First-principles data

[SevenNet-0 (machine-learned potential)] orthorhombic HfVTi2O8 in No. 65, +1.6% uniaxial strain along [100], other dimensions held: E(ε) − E(0) = 3.400 meV per atom, stress along the uniaxial loading direction (positive for tension) = 5.943 GPa
[EAM (force field)] WMo2 in P-3m1, +1% biaxial strain in the (0001) plane: E(ε) − E(0) = 4.740 meV per atom, average of the two in-plane principal stresses (tension taken as positive) = 4.798 GPa
[PET-OMat-S (machine-learned potential)] orthorhombic Fe3CoPdNi7 in No. 25, +1.5% biaxial strain in the (001) plane: E(ε) − E(0) = 3.078 meV per atom, average of the two in-plane principal stresses (tension taken as positive) = 2.845 GPa
[Tersoff (force field)] 14H-SiC in No. 156, -0.8% uniaxial strain along [11-20]: E(ε) − E(0) = 1.018 meV per atom, stress along the uniaxial loading direction (positive for tension) = -4.048 GPa
[DFT-LDA] InP, -2% biaxial strain in the (001) plane: E(ε) − E(0) = 6.003 meV per atom, average of the two in-plane principal stresses (tension taken as positive) = -1.956 GPa
[MACE-MPA-0 (machine-learned potential)] tetragonal Mo3Al5 in No. 123, +3% shear strain between [110] and [001]: E(ε) − E(0) = 3.012 meV per atom, τ = 2.130 GPa
[DFT-LDA] monoclinic ZrPtS4 in No. 10, +3% uniaxial strain along [010], other dimensions held (remark: doubtful: it includes the strain energy of another functional's geometry): E(ε) − E(0) = 15.10 meV per atom
[PET-MAD-S 1.6 (machine-learned potential)] orthorhombic BC2N in No. 17, -2.4% biaxial strain in the (010) plane, other dimensions held: E(ε) − E(0) = 21.10 meV per atom, average of the two in-plane principal stresses (tension taken as positive) = -25.38 GPa